Computed values

[r2SCAN] clinopyroxene manganese metagermanate, Sb_Ge, 1 of 8 replaced (remark: not the ground state): net spin moment of the cell = 39 μB, largest spin moment on one atom = 4.349 μB
[PBEsol] InGa2Al3P6 [P3m1], neutral In vacancy, 48-atom cell (remark: doubtful): net spin moment of the cell = 0.971 μB
[SCAN+rVV10] ZnSiO3 [Pnma], neutral Si vacancy, 40-atom cell (remark: doubtful: the moment doesn't fit the electron count, so bands are partly filled on this k-mesh): net spin moment of the cell = 3.772 μB, largest spin moment on one atom = 0.232 μB
[r2SCAN+rVV10] orthorhombic CdSe (cadmium selenide) [Pmmn], P_Se (site 1 of 2), 1 of 12 replaced (remark: doubtful): net spin moment of the cell = 0.337 μB, largest spin moment on one atom = 0.087 μB